| Compound | System | Functional | Remark | Result |
|---|---|---|---|---|
| the reaction Ta(CH3)* → Ta(CH2)* + H* on Al-terminated Al3Ta(110) | - | RPBE//rev-vdW-DF2 | the barrier may be too low, as DFT didn't follow the whole path | activation energy from the adsorbed reactant 0.80 eV |
| cyclo[C(CHC)CH(O)CHCHCHCH]* on Ru(10-11) | - | RPBE//rev-vdW-DF2 | the same calculation in rev-vdW-DF2 missed its lab check | energy of formation from CH<sub>4</sub>(g), H<sub>2</sub>O(g) and H<sub>2</sub>(g) 9.79 eV |
| clean (111) surface of copper | reaction triazole → C2H3N3* (with its ring open; triazole = 1,2,4-triazole), cell footprint 0.88 nm² | RPBE//r²SCAN+rVV10 | r2SCAN+rVV10 missed its lab check on barriers | energy barrier with respect to the adsorbed state 2.15 eV; apparent activation energy relative to the separated reactants 2.10 eV |
| amorphous SiO<sub>2</sub> surface bearing 4.1 OH groups per nm² | WCl5 adsorbed on a full inhibitor layer of bis(dimethylamino)dimethylsilane (bound by SiMe2(NMe2)2 + H* → SiC4H12N* + C2H7N; 2.1 per nm²), 10 Pa gas pressure, 1.45 nm² cell | transition-state theory on optB88-vdW//r²SCAN+rVV10 | not checked against measurements; one patch of a glass that a learned potential made; the slab has a lower form; with estimated vibrations | log10 θ<sub>mol</sub>,eq (fractional, non-reactive) at 400 °C -5.5 |
| a-Al<sub>2</sub>O<sub>3</sub> surface, OH coverage 7.2 nm⁻² | etch step *Al + *OH + HBr(g) → *Al-Br + H2O(g) (HBr turning OH into H2O), simulation cell with a 1.11 nm² cross-section parallel to the surface | ωB97M-V//r²SCAN+rVV10 | not checked against measurements; a better way to the gas may need less; one patch of a glass that a learned potential made; other bonds change too; the surface is metastable, as it has a lower form | E<sub>des</sub>(product) 0.48 eV |
| Mn occupying Ru sites at a symmetric tilt boundary in CsCl-type RuAl (Σ = 5, boundary plane (310), tilt axis [001]) | number of solute atoms per unit GB area = 3.55 nm⁻² | DFT-LDA | - | magnetic moment at the Mn solute site 3.22 Bohr magnetons |
| amorphous In-Ga-Zn oxide (In:Ga:Zn = 1:3:2) | O atom (bonded to 2 Ga and 1 Zn; 3.53 Å from the defect) at interstitial H (charge -1; as a hydroxyl; nearest metals Zn at 2.4 Å, In at 2.7 Å, In at 2.8 Å, Ga at 2.8 Å and Ga at 3.0 Å) | r²SCAN | such values missed their lab check; a learned potential made the glass; it may ionize in a larger cell; metals trap two of the electrons, and in HSE06 such forms are almost never as stable as charge +1; the sign means little, as η is near 1 | ¹⁷O C_Q 4.26 MHz; quadrupole asymmetry parameter η 0.90 |
| neutral B atom interacting with a neutral Bi atom in vacuum | lowest-energy state found, with respect to the isolated atoms | scalar-relativistic LDA | not checked against measurements | E<sub>int</sub> at R = 0.5 Å 704.6 eV; E<sub>int</sub> at R = 0.6 Å 402.4 eV; E<sub>int</sub> at R = 0.7 Å 236.7 eV |